Simulation summary

HISS predicts that an oxygen divacancy (VO–VO) in ordered Hf₀.₅Zr₀.₅O₂ [Pc, #7] (on the O site with 2 Hf + 2 Zr neighbours at a mean 2.19 Å and the O site with 2 Hf + 2 Zr neighbours at a mean 2.19 Å, net spin 1 μB at charge +1 and 0 μB at charge 0, metastable configuration at charge +1) (remark: this method missed its lab check) has a (0/+) CTL above the VBM of 4.55 eV and a (0/+) CTL below the CBM of 1.94 eV.
HSE06 gives the S–S complex (SSi–SSi) in silicon-I (minimum-energy configuration at every charge state) a (0/+) CTL above the VBM of 1.03 eV, a pressure coefficient of the energy separation from the VBM up to the (+1/0) level of -11 meV/GPa and a pressure coefficient of EC − ε(+1/0) of -7 meV/GPa.
r2SCAN gives Ca on Al's site next to interstitial H in alpha-Al2O3 [R-3c] (in its lowest form at each charge) (remark: not checked against measurements) a (0/+) CTL above the VBM of 0.12 eV, a pressure coefficient of the energy separation from the VBM up to the (+1/0) level of 2 meV/GPa and a pressure coefficient of EC − ε(+1/0) of 47 meV/GPa.
r2SCAN predicts that F on O's site next to In on Hf's site in monoclinic HfO2 [P21/c] (in its lowest form at each charge) (remark: its two charges lie on unlike sites or axes; not checked against measurements) has a (2−/0) CTL above the VBM of 4.47 eV, a pressure coefficient of the energy separation from the VBM up to the (0/-2) level of 20 meV/GPa and a pressure coefficient of EC − ε(0/-2) of -14 meV/GPa.
DD-r2SCAN gives the Ge–N complex (Ge_{Ga}–Nᵢ) in alpha-gallium nitride (net spin moment: 1 μB for charge +1, 0 μB for charge 0) a (0/+) CTL above the VBM of 2.07 eV and a (0/+) CTL below the CBM of 1.62 eV.
DD-r2SCAN predicts that the Mg–H complex (Mg_{Si}–Hᵢ) in 4H-silicon carbide (minimum-energy configuration at every charge state) (remark: not checked against measurements) has a (0/+) CTL above the VBM of 0.37 eV, a pressure coefficient of the energy separation from the VBM up to the (+1/0) level of 5 meV/GPa and a pressure coefficient of EC − ε(+1/0) of -2 meV/GPa.